PBEsol (partly with r2SCAN force constants) + T-matrix and Boltzmann transport run on 4H-SiC, In_{C}, 4H polytype, hexagonal C site, charge state +1, 2 unpaired electrons, free-carrier scattering neglected, defect concentration 1×10²⁰ cm⁻³, T = 300 K, RTA (remark: the same calculation in r2SCAN missed its lab check on dopants that give free carriers; the defect's scattering is probably a little low; leaves out scattering by the defect's spin or reorientation; from a small supercell, whose images affect the defect strongly; sensitive to a small gap between the defect's levels) finished: 50% accumulation frequency of the lattice thermal conductivity = 3.7 THz, Λ_ph at 50% cumulative κ_ph = 210 nm